Calculated properties

r2SCAN ΔSCF on r2SCAN+rVV10 geometries gives a C atom (bonded to 2 H and 2 F) of intact adsorbed CH2F2 on hydroxylated monoclinic HfO2(-111), with 2.3 terminal OH and 2.3 bridging OH per nm² (coverage 0.76 per nm²) (remark: its lab check passed, but had no case like this; less sure, as electrons probably drifted into a level that the hole pulls down) a C 1s core ionization energy (relative to the vacuum level of the surface with no adsorbate, calibrated using one experimental peak) of 295.19 eV.